Calculated properties

tetragonal SnF2, In_{Sn}, 1 of 8 replaced | rSCAN | net magnetic moment of the simulation cell (spin only) 1 μB | largest on-site spin moment 0.452 μB
ordered BaZr0.5Ti0.5O3 [Amm2, #38], Ta_{Ti}, 1 of 4 replaced | PBE (remark: doubtful: the moment doesn't fit the electron count, so bands are partly filled on this k-mesh) | net magnetic moment of the simulation cell (spin only) 0.630 μB | largest on-site spin moment 0.129 μB